First-principles data

## GeRu2O5 (space group P21/c)
DFT (r2SCAN) results
maximum local magnetic moment: 0.91 μB
magnetization: 0.00 T